Computed values

r2SCAN+rVV10 predicts that a Br atom (bonded to Ti of the surface; accepting an H bond from O) of reacted HBr (split into Br (on Ti) and H (on O)) on chlorinated rutile TiO2(110), with 2.6 terminal Cl and 2.6 bridging Cl per nm² (coverage 0.87 × 10¹⁴ cm⁻²) (remark: other products may be lower) has an adsorbate–surface Br–Ti bond length of 2.46 Å, a hydrogen-bond distance to the H of the donor O–H group of 2.36 Å and a vertical position with respect to the top non-H surface atom prior to adsorption of 0.1 Å.

rev-vdW-DF2 gives CH3OH adsorbed on Ru(0001) precovered with p-cymene at 0.6 molecules per nm² (1.59 nm² cell, cymene: p-cymene) a shortest O–Ru bond length between adsorbate and surface of 2.28 Å, a r(C–H) within the adsorbate of 1.10 Å, a r(C–O) within the adsorbate of 1.45 Å and a r(O–H) within the adsorbate of 0.98 Å.

r2SCAN gives Ti on Ga's site at the threading edge (a-type) dislocation in GaN in P63mc (Burgers vector 1/3⟨11-20⟩, line along [0001], glide plane (1-100), core structure: 8 ring, one defect per 10.4 Å of line) a distance between titanium and its closest atom in the bulk, charge +1 of 1.93 Å and a Löwdin partial charge of Ti in the bulk for the +1 charge state of 1.34 e.

rev-vdW-DF2 with HSE06 band edges predicts that Pt_i in c-BAs (atoms exchanged with reservoirs of the pure elements) (remark: a lower state may be missing; not checked against measurements) has a midgap formation energy of 5.48 eV and a lowest-formation-energy charge state at midgap of 0.00 e.

r2SCAN+rVV10 gives the etch step (*O)3SiF + HF(g) → (*O)2SiF2 + *OH (HF breaking the Si-O back bond) on amorphous SiO2 with an areal fluorine density of 4.1 atoms/nm² (reacting Si: initial d(Si-F) = 1.56 Å, d(Si-O) = 1.61, 1.62, 1.64 Å, 1.64 Å bond broken, 1.45 nm² supercell) (remark: this method missed its lab check on barriers; one patch of a glass that a learned potential made; one site of one small amorphous model; the surface is metastable, as it has a lower form) an activation energy from the adsorbed state of 1.23 eV, an ETS (relative to separated reactants) of 0.90 eV, an activation energy of the reverse reaction of 2.13 eV and an overall energy barrier (largest rise from any state to a later one) of 1.23 eV.

LAK on r2SCAN geometries gives an O atom (bonded to 4 In; 3.10 Å from the defect) at interstitial H (charge -1; as a hydroxyl; nearest metals In at 2.4 Å, In at 2.6 Å, Zn at 2.7 Å, Zn at 2.7 Å and In at 2.8 Å) in indium zinc oxide (amorphous, 2 In per 1 Zn) (remark: such values missed their lab check; a learned potential made the glass; it may ionize in a larger cell; metals trap two of the electrons, and in HSE06 such forms are almost never as stable as charge +1; the sign means little, as η is near 1) a C_Q (e²qQ/h) of ¹⁷O of -2.15 MHz.

TASK on r2SCAN geometries predicts that 4H-SiC (P63mc) with Be on 1.56% of the Si sites (7.6×10²⁰ cm⁻³) (periodic array of neutral dopants, site beside 4 C (hexagonal), at the undoped r2SCAN lattice, site symmetry 3m, no spin-orbit coupling) (remark: not checked against measurements; another form is close in energy, and other methods may prefer it; its carriers are neither clearly free nor bound) has a magnetic moment per dopant atom of 1.05 Bohr magnetons, a μ(Be) of 0.04 Bohr magnetons and a magnetic moment on the neighbours of Be of 0.37 Bohr magnetons.

ωB97X-D3(BJ) gives Pt(CH3)2 + H2S → PtH(CH3)2(SH) (gas phase, oxidative addition) (remark: a species has a lower, rearranged form; the path may end in a higher isomer of the product) a partial charge on the product's platinum atom (Hirshfeld scheme) of 0.38 e.